Within r2SCAN+rVV10//rev-vdW-DF2, an adlayer of NH on Al/Cu-terminated θ-CuAl2(101) (1.41 nm² cell) (remark: not checked against measurements; lies above a mixture of thinner and denser layers in rev-vdW-DF2) is found to have a mean formation energy per adsorbate at 2.1 per nm², against NH3(g) and H2(g) of -0.89 eV.